First-principles data

Q: What does rVV10 give for Cr2RhAu5 (I4/mmm, no. 139)?
A: The density of states within about 0.2 eV of the Fermi level is 0.685 states/eV per atom, the spin polarisation near the Fermi level is 74.65 % and the largest spin moment on one atom is 3.577 μB.